Calculated properties

OSG (SiCOH) with one methyl group per three Si atoms (modeled as Si30C10O55H30), reaction Si-O + H2 → Si-H + H-O of one molecule with one Si-O bond, mean value for 3 representative bonds by r²SCAN+rVV10 (remark: this method missed its lab check on reaction energies; the glass is a bond-switching model) -> net reaction energy E_rxn (reference: molecule in vacuum and empty glass matrix, negative values favorable) 1.40 eV
reaction Si(CH3)2(OCH(CH2N(CH3)2)(CH3))* → dmap* + Si(CH3)2* on Cu(111), dmap: 1-dimethylamino-2-propoxide by optB88-vdW//rev-vdW-DF2 (remark: not checked against measurements) -> energy change of the surface reaction, each species adsorbed on its own 0.83 eV
Ta(CH3)3Cl* → Ta(CH3)2Cl* + CH3* on the N-terminated ε-TaN(10-11) surface by rev-vdW-DF2 (remark: this method puts whole depositions too far uphill) -> energy change of the surface reaction, each species adsorbed on its own -0.57 eV
the reaction Sc(N(CH3)2)2* → Sc(N(CH3)2)* + N(CH3)2* on Al/Sc-terminated Al3Sc(111) by rev-vdW-DF2 (remark: this method puts whole depositions too far uphill) -> energy change of the surface reaction, each species adsorbed on its own 0.63 eV
clean Ru(0001) surface, reaction [C5H6O2]H* + Hf(NMe2)4 → [C5H6O2]Hf(NMe2)3* + HNMe2 (Hf(NMe2)4 = tetrakis(dimethylamido)hafnium) at a full inhibitor layer of acetylacetone (enol) (bound by Hacac → C5H7O2* + ½ H2; 2.5 per nm²), less one molecule per cell,, 1.57 nm² periodic slab model by rev-vdW-DF2//r²SCAN+rVV10 (remark: not checked against measurements) -> E(adsorbed products) − E(separated reactants) -1.43 eV
amorphous Si2N2O with 1.7 NH2, 3.4 OH and 3.4 NH per nm², etch step (*NH)2(*O)Si(OH) + HF(g) → (*NH)(*O)SiF(OH) + *NH2 (HF breaking the Si-N back bond), at the Si that starts bonded to O at 1.62, O at 1.66, N at 1.70 and N at 1.73 Å, whose 1.73 Å bond breaks, 1.18 nm² cell by HSE06-D3(BJ)//r²SCAN+rVV10 (remark: not checked against measurements; its edge-sharing tetrahedra may be unusually reactive; one patch of a glass that a learned potential made; one site of one small amorphous model; the surface is metastable, as it has a lower form) -> relative energy of the product (separated reactants = 0) -0.89 eV
reaction CpH* → (Cp)* + H* on Si-terminated hexagonal MoSi2(10-11) by rev-vdW-DF2 (remark: not checked against measurements) -> energy change of the surface reaction, each species adsorbed on its own 0.24 eV
decomposition of adsorbed CH3CH(C)NC(CH3)NCH(CH)CH3 to adsorbed CH3CH(CH)NC(CH3)N and adsorbed CH3CHC on the Co(0001) surface by r²SCAN+rVV10//rev-vdW-DF2 (remark: not checked against measurements; its magnetic state may differ from rev-vdW-DF2's) -> energy change of the surface reaction, each species adsorbed on its own -0.90 eV
the reaction Al(CH3)3Cl* → Al(CH3)3* + Cl* on Rh(211) by r²SCAN+rVV10//rev-vdW-DF2 (remark: this method puts whole depositions too far uphill; a pose with a barely broken bond is lower; the slab's lower magnetic state isn't used) -> energy change of the surface reaction, each species adsorbed on its own -1.46 eV
methylated amorphous SiO2 (a model of SiOCH), with 2.8 Si-CH3 and 1.4 OH per nm², reaction Ru(tmm)(CO)3 → Ru(tmm)(CO)2* + CO (Ru(tmm)(CO)3 = tricarbonyl(trimethylenemethane)ruthenium) at a full inhibitor layer of butyl(dimethylamino)dimethylsilane (bound by SiMe2(nBu)(NMe2) + H* → SiC6H15* + C2H7N; 0.7 per nm²), 1.45 nm² cell by optB88-vdW//r²SCAN+rVV10 (remark: not checked against measurements; one patch of a glass that a learned potential made; the slab may have a lower form) -> E(adsorbed products) − E(separated reactants) 1.07 eV, ΔEr for non-interacting reactants going to non-interacting products 1.36 eV
surface reaction SiClOC(CH3)(CHC(CH3)(O))(ads) → acac(ads) + SiCl(ads) on IrSi(011) with Si termination (lattice parameters b < a < c), acac: acetylacetonate by r²SCAN+rVV10//rev-vdW-DF2 (remark: not checked against measurements) -> energy change of the surface reaction, each species adsorbed on its own 0.80 eV
elementary step IrCl(CO)3* + AlCl2* → Ir(CO)3* + AlCl3* on Al/Ir-terminated IrAl(110) by rev-vdW-DF2 (remark: this method puts whole depositions too far uphill) -> energy change of the surface reaction, each species adsorbed on its own -0.57 eV
clean Mo(110) surface, reaction SiMe3(NMe2) → C5H14NSi* + H* (by C-H scission; SiMe3(NMe2) = (dimethylamino)trimethylsilane), 1.12 nm² periodic slab model by RPBE//r²SCAN+rVV10 (remark: not checked against measurements) -> reaction energy from the separated reactants to the adsorbed products, with the surface annealed -0.16 eV
H–Si(110) (every top-layer Si singly H-terminated), reaction Si-H* + SnCl4 → Si-SnCl3* + HCl, 1.25 nm² periodic slab model by r²SCAN+rVV10 (remark: not checked against measurements) -> E(adsorbed products) − E(separated reactants) -0.30 eV, ΔEr for non-interacting reactants going to non-interacting products -0.03 eV, product desorption energy 0.27 eV
dissociation of adsorbed Mo(NH3)(PF3) into adsorbed Mo(NH2)(PF3) and H on Mo/N-terminated β-Mo2N(001) by r²SCAN+rVV10//rev-vdW-DF2 (remark: this method puts whole depositions too far uphill) -> energy change of the surface reaction, each species adsorbed on its own -1.15 eV
amorphous Al2O3 with 7.2 OH per 100 Å² of surface, reaction C3H9OSi* + H2 → C3H10OSi + H* at a full inhibitor layer of chlorotrimethylsilane (bound by SiMe3Cl + H* → SiC3H9* + HCl; 2.7 per nm²), 1.11 nm² periodic slab model by r²SCAN+rVV10 (remark: this method missed its lab check on layers' densities and losses; one patch of a glass that a learned potential made; other bonds change too; the slab has a lower form) -> E(adsorbed products) − E(separated reactants) 0.99 eV, ΔEr for non-interacting reactants going to non-interacting products 2.26 eV, product desorption energy 1.27 eV
reaction Al(Me-amd)(CH3)2* → Al(Me-amd)(CH3)* + CH3* on Ni(111), Me-amd: N,N'-dimethylacetamidinate by rev-vdW-DF2 (remark: this method puts whole depositions too far uphill) -> energy change of the surface reaction, each species adsorbed on its own -0.52 eV
carbon-depositing step CH2C* → CH2* + C* on mixed nitrogen/titanium-terminated TiN(100) by rev-vdW-DF2 (remark: not checked against measurements) -> energy change of the surface reaction, each species adsorbed on its own 1.85 eV
the reaction CHCHCHCHC(CH)O* + O* → CHCHCHCHC(C)O* + OH* on Ir(211) by RPBE//rev-vdW-DF2 (remark: not checked against measurements) -> energy change of the surface reaction, each species adsorbed on its own -0.04 eV
reaction Al(CH3CH(CH2)CH3)2(CH3)* → Al(CH3CH(CH2)CH3)2* + CH3* on Al-terminated Al3Ti(110) by RPBE//rev-vdW-DF2 (remark: this method puts whole depositions too far uphill) -> energy change of the surface reaction, each species adsorbed on its own -0.50 eV
amorphous TiO2 with 4.1 OH per 100 Å² of surface, reaction O-[C6H11]* + Ru(EtCp)2 → O-Ru(EtCp)* + [C6H11]EtCp (Ru(EtCp)2 = bis(ethylcyclopentadienyl)ruthenium) at a full inhibitor layer of 3-hexyne (bound by hexyne + H* → C6H11*; 2.7 per nm²), 1.46 nm² periodic slab model by rev-vdW-DF2//r²SCAN+rVV10 (remark: not checked against measurements; one patch of a glass that a learned potential made; the separated products may be too high) -> ΔEr for non-interacting reactants going to non-interacting products 1.87 eV
Si* + WOF4* → SiF* + WOF3* on Si-terminated tetragonal WSi2(112) by RPBE//rev-vdW-DF2 (remark: this method puts whole depositions too far uphill; the surface itself rearranges) -> energy change of the surface reaction, each species adsorbed on its own -1.20 eV
splitting of surface-bound SiCl3N(C(CH3)(NCH(CH3)2))(CH(CH3)2) into surface-bound SiCl3 and N,N'-diisopropylacetamidinate fragments on the Si-terminated (111) face of NiSi2, iPr-amd: N,N'-diisopropylacetamidinate by optB88-vdW//rev-vdW-DF2 (remark: not checked against measurements; a lower, chelated state may have been missed) -> energy change of the surface reaction, each species adsorbed on its own -1.25 eV
reaction Si2H6* → 2 SiH3* on Si/Ti-terminated C54-TiSi2(131) (axes a < b < c) by rev-vdW-DF2 (remark: not checked against measurements) -> energy change of the surface reaction, each species adsorbed on its own -1.27 eV